Calculated properties

compound  symmetry  case  method  remark  result
H interstitial near the interface between HfO2 and In-terminated InAs(001)  -  1.3 Å into the InAs from interface 1, the upper cation-terminated (001) face of InAs against HfO2, bonded to 1 O at charge +1, bonded to 1 O at charge -1  HSE06  one site in one model; one charge is only metastable; its depth differs with its charge; this method missed its lab check; includes rebonding  vertical charge transition level above the InAs VBM (charge 0 → +1) 0.42 eV; E_rel (q: 0 → +1, after the vertical transition) 2.10 eV; mass-weighted atomic displacement on charge capture or emission, ΔQ (+1/0) 14.0 amu^½ Å
WC  P-6m2  N bound to the W vacancy, N surrounded by 5 W and 1 C, with matrix C pushed off the regular sites  r2SCAN  -  QTAIM atomic charge q(N) -1.42 e; volume of the N atom's Bader basin 10.2 Å3
rutile GeO2  P42/mnm  Cr on Ge's site, net spin 2 μB at charge 0 and 3 μB at charge -1  r2SCAN  this method missed its lab check  acceptor level (0/1-) above Ev 1.12 eV; acceptor level (0/1-) below Ec 1.38 eV
Si0.5Ge0.5(100)-(2×1) slab whose dimer atoms each carry one Cl  -  I atom (in H2ISi; bonded to Si) of reacted SiH2I2 (split into ClH2ISi (with Cl from the slab, with no bond to the surface) and I (on Ge)), at a coverage of 0.82/nm²  HSE06 ΔSCF on r²SCAN+rVV10 geometries  not checked against measurements; one random arrangement of the alloy; other products may be lower  EB(I 3d5/2) − EB(I 3d5/2, I bonded to Si in SiH2I2 gas) -0.92 eV
Pca2₁ ZrO2 with 6.25% Ga on cation sites, compensated by vacancies on 1.56% of O sites  -  (001) film, -2% biaxial strain, Zr30Ga2O63 SQS cell, homogeneous polarization switching via Pbcm with O crossing the cation planes  PBEsol  the same calculation in r2SCAN+rVV10 missed its lab check; real films switch at far lower fields  intrinsic switching field from the maximum slope of the energy path, forward 13.5 MV/cm; intrinsic coercive field from the maximum slope of the switching path, backward 11.1 MV/cm
gaseous Si(SiH3)F2  -  name: difluoro(silyl)silicon  G0W0@ωB97X-D3(BJ)//ωB97X-D3(BJ)  not checked against measurements  ionisation energy of occupied level 7, counted from the highest, degenerate levels grouped 15.9 eV; ionisation energy of occupied level 8, counted from the highest, degenerate levels grouped 16.5 eV; ionisation energy of occupied level 9, counted from the highest, degenerate levels grouped 16.7 eV; ionisation energy of occupied level 10, counted from the highest, degenerate levels grouped 17.5 eV; ionisation energy of occupied level 11, counted from the highest, degenerate levels grouped 18.6 eV; ionisation energy of occupied level 12, counted from the highest, degenerate levels grouped 19.4 eV
H⁺ release from aqueous [Ca(C4H5O6)(H2O)7]⁺ yielding dissolved [Ca(C4H4O6)(H2O)5] plus 2 H2O  -  ligand, in any protonation state: L-tartrate  LC-ωPBE-D3(BJ)/SMD//B3LYP-D4 with no outer waters and a literature proton hydration energy  the same calculation in ωB97M-V/SMD missed its lab check; the method's mean absolute error on like measurements is 4.1 log units  pKa (25 °C) -0.1
amorphous 1:4:1 indium-gallium-zinc oxide  -  O atom (bonded to 1 In and 2 Ga; 3.39 Å from the defect) at an O vacancy holding one H (charge -1; as H on metal; the missing O was bonded to 1 In, 2 Ga and 1 Zn; nearest metals Ga at 1.7 Å, Zn at 2.1 Å, In at 2.3 Å, Ga at 2.6 Å and Ga at 3.4 Å)  HSE06 on r²SCAN geometries  such values missed their lab check; a learned potential made the glass; metals trap two of the electrons, and in HSE06 such forms are almost never as stable as charge +1; includes a lasting rearrangement of the glass  ¹⁷O quadrupole coupling constant (C_Q) 5.42 MHz
P substituting for Al at the Σ5 (310)[001] symmetric tilt grain boundary in θ-CuAl2  -  1.1 solutes per nm² of boundary  r²SCAN + Landauer transport  this method missed its lab check on pure metals' clean boundaries; may include another fault beside the boundary; may not be converged  additional specific resistance due to the solute 0.148 fΩ m²; AR 0.651 fΩ m²; average reflection probability R 37.6 %; area-normalized Landauer conductance 0.5779 ×10¹⁵ S/m²
cubic Y2O3  Ia-3  Ge on Y's site next to interstitial H, charge +1, spin 1/2, on the Y site with 6 O at a mean 2.28 Å, about C1 symmetry, nucleus: O with 3 Y at 2.23 to 2.25 Å, 2.59 Å from the atom with the most spin  PBEsol on HSE06 geometries  this charge is never the stable one  isotropic hyperfine parameter a for ¹⁷O -30.9 MHz; anisotropic ¹⁷O hyperfine coupling constant b (A∥ = a + 2b) -12.4 MHz; oxygen-17 quadrupole coupling constant (QCC) -1.48 MHz; Voronoi atomic spin population ρ 0.088 electrons
hydroxylated monoclinic HfO2(-111), with 2.3 terminal OH and 2.3 bridging OH per nm²  -  N atom (in C9H23HfN3; bonded to 2 C and Hf) of the adsorbed product of the step O-Hf(NEtMe)3* + O → O-Hf(NEtMe)2(NMeCHMe)* + OH (earlier: Hf(NEtMe)4 binds at O-H and loses NEtMe as HNEtMe), coverage 0.76 per nm²  HSE06 ΔSCF on r²SCAN+rVV10 geometries  its lab check passed, but had no case like this; the product may have lower forms  EB(N 1s) (adsorbate-free surface E_vac = 0, calibrated to one experimental line) 403.02 eV
a 5-atom Al cluster on TiN(111), with a full layer of F in the places of the next N  -  lowest form found, unreacted with the surface  RPBE  the same calculation in r2SCAN+rVV10 missed its lab check; the intact adatom is only metastable; a larger cell may hold a lower, longer shape; rests on an intact structure that is metastable against reacting with the surface; an idealized termination  average adatom–adatom binding energy per atom of the cluster, isolated-adatom reference (positive = attractive) 0.68 eV; ΔE for detaching one adatom to infinite separation on the surface 1.44 eV
gaseous Cr(CO)5  -  name: pentacarbonylchromium  binary-encounter-Bethe (BEB) theory on G0W0 levels//ωB97X-D3(BJ)  not checked against measurements  8 eV total electron ionisation (EI) cross-section 0.00491 Å²; 10 eV total electron ionisation (EI) cross-section 0.586 Å²; 12 eV total electron ionisation (EI) cross-section 1.17 Å²; 15 eV total electron ionisation (EI) cross-section 2.03 Å²; 20 eV total electron ionisation (EI) cross-section 5.24 Å²; 30 eV total electron ionisation (EI) cross-section 11.2 Å²
the reaction Mo(PhEt)2* → Mo(PhEt)* + PhEt* on Mo(110) precovered with 9.1 CO per nm²  -  1.75 nm² cell, PhEt: ethylbenzene  optB88-vdW//rev-vdW-DF2  the same calculation in rev-vdW-DF2 missed its lab check on clean surfaces' barriers; includes a transfer of charge that depends on the cell, and is probably overstated; the path may rise further; only an estimate, as no saddle converged  reaction barrier measured from the adsorbed reactant 1.36 eV
cleavage of the Si–C bond in SiF3-CH2CH2SiH3 (model cluster for SiC or SiCO) by aqueous HF2⁻  -  associative pathway, 3 additional explicit waters, etchant concentration 1 mol/L  ωB97M-V/SMD//B3LYP-D4  this method missed its lab check; B3LYP-D4 and ωB97M-V disagree, so the saddle may be misplaced  in vacuo electronic energy contribution to the free energy of activation at 25 °C 48.4 kJ/mol; continuum solvation contribution to the Gibbs energy of activation at 25 °C -10.8 kJ/mol; contribution of the zero-point energy change to the free energy of activation at 25 °C 6.1 kJ/mol; finite-temperature enthalpy correction to the Gibbs free energy barrier (without ZPVE) at 25 °C -3.1 kJ/mol; activation entropy term −TΔS‡ at 25 °C 64.2 kJ/mol
HF2⁻ attack on an Al(NH2)2(NH3)-NHAl(NH2)2(NH3) cluster representing AlN with Al–N bond rupture in aqueous medium  -  with 3 extra explicit water molecules and 1 M etchant, route where the new group first attaches to the metal  PBE0-D3(BJ)/SMD//B3LYP-D4  this method missed its lab check; the metal has fewer neighbors than in many solids, so may react far more easily than its film; the metal may hold too few waters; ωB97M-V's barriers on metals are below measured ones; forms with a further bridge, which can be much lower, were left out  ΔG‡(25 °C, largest rise from reactants or any earlier minimum) 46.9 kJ/mol; log10(k_Eyring/s⁻¹) per bond at 25 °C with 1 mol/L etchant 4.6
monoclinic ZrO2  -  complex formed by Y substituting for Zr and Si substituting for Zr, global-minimum configuration found for each charge state  r2SCAN  not checked against measurements  lowest principal value of the defect elastic dipole, q = -1, Fermi energy at the valence-band maximum (expansion positive) 4.9 eV; middle eigenvalue of the elastic dipole tensor, charge state -1, EF at the valence band maximum (positive for lattice expansion) 10.8 eV; most positive principal value of the elastic dipole tensor for charge state -1, Fermi level pinned at the VBM (positive for an expansive defect) 19.1 eV
amorphous Ga-Zn-O with Ga:Zn = 1:2  -  Ga atom (neighbours O at 1.86, 1.88 and 1.89 Å; H at 1.62 Å; nearest metal Zn at 2.93 Å; 1.62 Å from the defect) at an O vacancy holding two H (charge 0; as two H on metals; the missing O was bonded to 1 Ga and 3 Zn; nearest metals Ga at 1.8 Å, Zn at 2.1 Å, Zn at 2.2 Å, Zn at 3.1 Å and Zn at 3.2 Å)  HSE06 on r²SCAN geometries  such values missed their lab check; a learned potential made the glass; includes a lasting rearrangement of the glass  ⁷¹Ga quadrupole coupling constant (C_Q) 11.9 MHz; asymmetry ηQ of the quadrupole coupling tensor 0.54
ABC-type thermal ALD of W on W(110) (A = WCl6, B = CH3CH2I, C = H2)  -  doses: 10 Pa for 2 s then 100 Pa for 10 s then 100 Pa for 10 s, with 5 s purges  a mean-field microkinetic model on RPBE//rev-vdW-DF2 (worse than guessing on published processes)  this model missed its lab check; etching, with solid WC favoured; that may be false, as this functional puts deposition too far uphill; not yet steady; etching may be this functional's error  net areal density of W atoms added per cycle at 400 °C -0.21 atoms/nm²
H_i in a-In-Sn-Zn-O (In:Sn:Zn = 3:1:2)  -  sample-averaged value  HSE06 (relaxed in HSE06) + transition-state theory with r²SCAN prefactors  a learned potential made the glass; the activation energy is too high, to judge by measurements on In-Ga-Zn oxides  Ea(D) of the defect (q = +1, 100–400 °C) 1.08 eV
layered hexagonal (held flat) AlN with Y on 33.3% of the cation sites  -  clamped to the wurtzite phase's (0001) plane at +1% biaxial strain, one quasi-random Al32Y16N48 cell  r²SCAN+rVV10  not checked against measurements  unit-cell parameter a 3.379 Å; lattice constant c 4.816 Å
CoSi2  Fm-3m  He bound to the Co vacancy, He coordinated by 8 Si and 5 Co  PBEsol on rescaled r²SCAN geometries  not checked against measurements; a site further from the vacancy may bind it more  vacancy trapping energy of interstitial helium neglecting zero-point energy (positive when trapping is favorable) -0.06 eV; trapping energy of interstitial helium at the vacancy (positive if trapping is favourable, including r2SCAN zero-point energy) -0.06 eV
Mo(110)-electrode/monoclinic HfO2(010)/Mo(110)-electrode structure  -  O atom (bonded to 2 Hf at 2.08 to 2.10 Å and 2 Mo at 2.15 to 2.23 Å; 2.9 Å from the defect's centre; 1.8 Å into the monoclinic HfO2(010) from the electrode's outer plane) at N on O's site (1.4 Å outside the electrode's outer plane) in a stack  r²SCAN ΔSCF  atoms' shifts narrowly missed their lab check; one small model of the interface; the oxide's binding energies are probably too high  O 1s BE (vs. EF, calibrated to one measured line) 530.86 eV
gaseous SbF3  -  name: antimony trifluoride  binary-encounter-Bethe (BEB) theory on G0W0 levels//ωB97X-D3(BJ)  not checked against measurements  electron-impact ionisation rate coefficient for Maxwellian electrons at kT = 2 eV 3.4e-17 m³/s; electron-impact ionisation rate coefficient for Maxwellian electrons at kT = 3 eV 4.7e-16 m³/s; electron-impact ionisation rate coefficient for Maxwellian electrons at kT = 5 eV 4.7e-15 m³/s; electron-impact ionisation rate coefficient for Maxwellian electrons at kT = 10 eV 3.4e-14 m³/s